DFT results

At the DFT-r2SCAN level, a free-standing 1.75 nm thick (100) film of cobalt monosilicide in P2₁3, #198 (32 atomic layers, both faces Co/Si-terminated and cut 0.87 Å above the next Co/Si layer, with 5.2 N atoms/nm² adsorbed in an ordered layer on the top face, 300 K, current along the more conductive in-plane <100> axis, by projection on atomic spheres) (remark: magnetic here, unlike the bulk, perhaps spuriously; functionals differ widely on its moments) shows a G_layer/G_total (ballistic, layer 12 from the top, Co) of 2.8 %, a G_layer/G_total (ballistic, layer 13 from the top, Co) of 2.6 %, a G_layer/G_total (ballistic, layer 14 from the top, Si) of 0.2 %, a G_layer/G_total (ballistic, layer 15 from the top, Si) of 0.1 %, a G_layer/G_total (ballistic, layer 16 from the top, Co) of 3.4 % and a G_layer/G_total (ballistic, layer 17 from the top, Co) of 3.0 %.
At the DFT-r2SCAN level, a free-standing 1.12 nm thick (101) film of copper dialuminide in I4/mcm, #140 (18 atomic layers, both faces Al-terminated and cut 0.34 Å above the next Cu layer, with 4.3 Cl atoms/nm² adsorbed in an ordered layer on the top face, 300 K, current along [1-1-1], by projection on atomic spheres) shows a G_layer/G_total (ballistic, layer 18 from the top, Al) of 3.7 %.
According to DFT-r2SCAN, a free-standing 3.11 nm thick (0001) film of Pt2Al3 in P-3m1 (30 atomic layers, both faces Al-terminated and cut 0.97 Å above the next Pt layer, 300 K, current along [11-20], by projection on atomic spheres) has a G_layer/G_total (ballistic, layer 13 from the top, Al) of 1.1 %, a G_layer/G_total (ballistic, layer 14 from the top, Pt) of 7.0 % and a G_layer/G_total (ballistic, layer 15 from the top, Al) of 1.0 %.